Q: What does r2SCAN give for the (201) surface of Sc3TiN4 [Cmmm]?
A: The surface energy is 1.35 J/m2.

Q: What does r2SCAN give for Lu2ZrO5(110) [Cmcm]?
A: The surface energy is 0.96 J/m2.

Task: estimate the r2SCAN+rVV10 result for Ag2CdSnTe3S(11-1) [Cm].
Answer: surface energy 0.44 J/m2

Task: estimate the r2SCAN result for D03 Cu3Al(110).
Answer: surface energy 1.59 J/m2

Q: What does r2SCAN give for Cr2B3(131) [Cmcm] (no spin)?
A: The surface energy is 2.00 J/m2.

Q: What does r2SCAN give for Fe8Co2Ga(102) [C2/m]?
A: The surface energy is 2.39 J/m2.

Task: estimate the r2SCAN result for the (10-10) surface of Hf3NbMn8 [P3m1].
Answer: surface energy 2.10 J/m2

Task: estimate the r2SCAN result for BeSO4(112) [I-4].
Answer: surface energy 0.61 J/m2

Task: estimate the r2SCAN result for wurtz-stannite Ag2HgGeS4(230) [Pmn21] (remark: perhaps lowered by a distortion).
Answer: surface energy 0.25 J/m2

Task: estimate the r2SCAN+rVV10 result for In8As7P(110) [F-43m].
Answer: surface energy 0.71 J/m2

Q: What does r2SCAN give for TaV2C(021) [Cmcm]?
A: The surface energy is 2.93 J/m2.

Q: What does r2SCAN give for the (021) surface of Sr3Bi5 [Fdd2]?
A: The surface energy is 0.39 J/m2.